compound  case  theory  Δr_max of the slab atoms as the ejected OH comes clear [Å]
hydroxylated anatase TiO2(001), with 4.7 terminal OH per nm²  recoil ejection of OH from the surface, kick along the outward normal to the group OH as a whole, which has 1 O-Ti bond to the surface and whose O lies 0.75 Å below the highest atom, 1.28 nm² cell at 0 K, one trajectory after a recoil of 5.724 eV  r2SCAN molecular dynamics  0.87